Crystal & Symmetry & Case & Method & Remark & Result \\
\hline
HfTi$_2$Pd$_4$Sb$_4$ & I$\bar{4}$2m, #121 & (101) surface plane, terminated by half a plane of Sb, with Pd beneath & DFT (r2SCAN) & - & mean of the two principal surface stresses (tension positive) 1.2 N/m \\
zircon-type hafnium orthosilicate & - & complex formed by an Y dopant on a Hf site and a H interstitial & hybrid DFT (HSE06) & - & metastable transition level ε(1-/0) measured from the VBM 6.49 eV; metastable transition level ε(1-/0) measured down from the CBM 0.75 eV; metastable transition level ε(2-/1-) measured from the VBM 3.76 eV; metastable transition level ε(2-/1-) measured down from the CBM 3.48 eV \\
Zn$_2$GaO$_2$N & Cmc2$_1$, #36 & H interstitial, optimal growth conditions for forming the defect & r2SCAN with HSE06 band edges & - & defect formation energy ΔH$_D$,q (q = +1, E$_F$ = E$_V$) -0.77 eV; defect formation energy ΔH$_D$,q (q = 0, E$_F$ = E$_V$) 1.84 eV \\
NiAs-type chromium(II) selenide & P6$_3$/mmc, #194 & (10$\bar{1}$0) surface plane, Se-terminated, with 2 Cr beneath & DFT (r2SCAN) & - & WF 4.8 eV \\
bixbyite indium(III) oxide & Ia$\bar{3}$, #206 & complex formed by a Sn dopant on an In site and a F interstitial & hybrid DFT (HSE06) & F_i can rearrange into a lower defect & binding energy E$_b$ for $\mathrm{Sn_{In}}^{1+}$ + $\mathrm{F_{i}}^{1-}$ -> ($\mathrm{Sn_{In}}$–$\mathrm{F_{i}}$)$^{0}$ (isolated defects minus complex) 0.45 eV \\
La0.25Gd1.75O3 & P-3m1 & random alloy & DFT (r2SCAN) & - & mixing enthalpy 6.1 meV/atom; regular-solution interaction parameter 0.139 eV per shared site; crystallographic density D$_x$ 8.22 g cm⁻³; unit-cell volume increase over the Vegard value 0.0 % \\
Cu$_2$HgSnSe$_2$S$_2$ & C2, #5 & (001) surface plane, terminated by half a plane of Hg, with Se beneath & DFT (r2SCAN) & - & mean of the two principal surface stresses (tension positive) 0.1 N/m \\
Pt3Ge & C2/m & (11-1) surface, ending in Pt over PtGe & DFT (r2SCAN) & - & surface energy 1.4 J m⁻² \\
La$_2$Fe$_3$ & P$\bar{3}$m1, #164 & - & r2SCAN+rVV10 & - & d$_{NN}$(Fe–Fe) 2.43 angstrom; shortest La–Fe distance 2.91 angstrom \\
CuSeO$_4$·5H$_2$O & P$\bar{1}$, #2 & (001) surface plane, terminated by half a plane of Cu, with O beneath & r2SCAN+rVV10 & - & Δz of surface Cu (positive away from the slab center) -0.65 angstrom \\
L12 VCo$_3$ & - & (110) surface plane, terminated by half a plane of Co, with VCo beneath & DFT (r2SCAN) & - & mean of the two principal surface stresses (tension positive) 0.8 N/m \\
wurtzite AlN & P63mc & Ge on Al's site next to interstitial N & hybrid DFT (HSE06) & the host may rearrange around Ge_Al–N_i(-4); Ge_Al–N_i(-4) may not be converged; shallow levels aren't counted & min. stable charge state -4 e \\